{"compound": "anatase TiO2 with 1 Sc for Ti and 1 P for Ti in 16 formula units", "system": "lowest arrangement found, stress-free, space group P1", "method": "r2SCAN+rVV10", "remark": "not checked against measurements", "mean Ti–X distance (X = bonded atom) [Å]": 1.937, "effective CN of Ti atoms": 5.7, "mean Sc–X distance (X = bonded atom) [Å]": 2.046, "effective CN of Sc atoms": 4.8, "mean P–X distance (X = bonded atom) [Å]": 1.555, "effective CN of P atoms": 4}
{"compound": "anatase-phase TiO2 in which 2 In and 1 W replace Ti atoms in a cell of 16 formula units", "system": "lowest arrangement found, stress-free, space group C2", "method": "r2SCAN+rVV10", "remark": "not checked against measurements", "mean Ti–X distance (X = bonded atom) [Å]": 1.948, "smallest nearest-neighbor distance around Ti [Å]": 1.859, "effective CN of Ti atoms": 5.8, "max. Ti displacement from ideal site [Å]": 0.15, "mean In–X distance (X = bonded atom) [Å]": 2.104, "smallest nearest-neighbor distance around In [Å]": 2.062}